| Formula | System | Functional | Remark | Result |
|---|---|---|---|---|
| rock-salt MgSe | substitutional bromine on the selenium site (BrSe), in the growth regime where the defect forms most readily | r2SCAN with HSE06 band edges | further charges may be stable | formation energy with Fermi level at valence band top (charge +1) -1.85 eV; formation energy with Fermi level at valence band top (charge 0) 0.79 eV |
| zinc-blende CdTe | vacancy–phosphorus complex (VCd–PTe) | HSE06 hybrid DFT | P_Te–v_Cd(+3) can rearrange into a lower defect; P_Te–v_Cd can rearrange into a lower defect; the host may rearrange around P_Te(+1) | binding energy (positive if they attract) (Fermi level at the valence band's top) 2.12 eV |